[HSE06 + spin-orbit coupling] AlInCa2S5 (Cmc21), holes: thermopower at 300 K for a doping level of 1e+18 cm⁻³ = 644 μV/K, thermopower at 300 K for a doping level of 1e+19 cm⁻³ = 446 μV/K, thermopower at 300 K for a doping level of 1e+20 cm⁻³ = 253 μV/K, thermopower at 300 K for a doping level of 1e+21 cm⁻³ = 88 μV/K
[r2SCAN meta-GGA] H-type lanthanum disilicate: position of the strongest infrared absorption band = 935 cm^-1, infrared intensity IIR of the strongest IR-active phonon = 687 km/mol, infrared intensity sum = 9191 km/mol, maximum polar-mode LO frequency ωLO = 1060 cm^-1